DFT results

Crystal & Space group & System & Functional & Remark & Result \\
\hline
BeMn$_3$Te$_4$ & P3m1 & - & PBEsol & not the ground state & density of electronic states g(E) within roughly 0.2 eV on either side of the Fermi level 0.652 states/eV per atom; spin polarisation near the Fermi level -74.52 %; VRH shear modulus G 12.61 GPa; Young's modulus E in the Hill approximation 34.11 GPa; elastic tensor component C$_{11}$ 49.98 GPa; elastic tensor component C$_{12}$ 24.31 GPa \\
hexagonal hafnium diboride & - & +2.25% biaxial strain in the (10-10) plane & PBEsol & - & density of electronic states g(E) within roughly 0.2 eV on either side of the Fermi level 0.097 states/eV per atom; strain energy per atom 18.82 meV atom⁻¹; ⟨σ$_∥$⟩ (tension positive) 13.34 GPa \\
C$_4$GeSi$_4$Ta & Cm & - & LDA & - & density of electronic states g(E) within roughly 0.2 eV on either side of the Fermi level 0.281 states/eV per atom \\
Au$_3$V & Pm$\bar{3}$m & - & HSE06 & - & density of electronic states g(E) within roughly 0.2 eV on either side of the Fermi level 0.353 states/eV per atom; spin polarisation near the Fermi level 7.32 %; VRH shear modulus G 33.63 GPa; Young's modulus E in the Hill approximation 92.86 GPa; elastic tensor component C$_{11}$ 163.4 GPa; elastic tensor component C$_{12}$ 112.5 GPa \\
Ag$_2$CdS$_4$V & I$\bar{4}$ & - & PBEsol+SOC & - & density of electronic states g(E) within roughly 0.2 eV on either side of the Fermi level 0.366 states/eV per atom; highest spin magnetic moment among all atomic sites 1.009 μB; maximum absolute local orbital moment 0.022 μB \\
OZr$_2$ & P$\bar{3}$m1 & - & r2SCAN & - & density of electronic states g(E) within roughly 0.2 eV on either side of the Fermi level 0.278 states/eV per atom; mean carrier speed at the Fermi energy 5.977 10⁵ m/s; polarization-averaged intraband plasma energy 4.244 eV; free-carrier plasma energy in the ab plane 3.422 eV; ω$_p$ ∥ c 5.534 eV; ρ × λ (directional average) 17.67 10⁻¹⁶ Ω m² \\
CrIrSe & Cmcm & - & rVV10 & - & density of electronic states g(E) within roughly 0.2 eV on either side of the Fermi level 0.483 states/eV per atom; VRH shear modulus G 47.64 GPa; Young's modulus E in the Hill approximation 115.0 GPa; Poisson's ratio (Voigt–Reuss–Hill average) 0.207 \\
Al$_2$CoIr & Fm$\bar{3}$m & - & PBEsol+SOC & - & density of electronic states g(E) within roughly 0.2 eV on either side of the Fermi level 0.447 states/eV per atom \\
AsNbZr & I4/mmm & +1.6% biaxial strain in the (001) plane, other dimensions held & AM05 & - & density of electronic states g(E) within roughly 0.2 eV on either side of the Fermi level 0.548 states/eV per atom \\
BaLaSi$_2$Zn$_2$ & P$\bar{3}$m1 & - & MS1 & - & density of electronic states g(E) within roughly 0.2 eV on either side of the Fermi level 0.514 states/eV per atom \\
AgRhTi$_4$ & P4/mmm & - & PBEsol & - & density of electronic states g(E) within roughly 0.2 eV on either side of the Fermi level 0.594 states/eV per atom; VRH shear modulus G 65.47 GPa; Young's modulus E in the Hill approximation 170.8 GPa; elastic tensor component C$_{11}$ 245.4 GPa; elastic tensor component C$_{12}$ 88.24 GPa; elastic tensor component C$_{13}$ 119.5 GPa \\
NTa$_3$ & P$\bar{6}$m2 & - & PBEsol & - & density of electronic states g(E) within roughly 0.2 eV on either side of the Fermi level 0.721 states/eV per atom; mean carrier speed at the Fermi energy 3.931 10⁵ m/s \\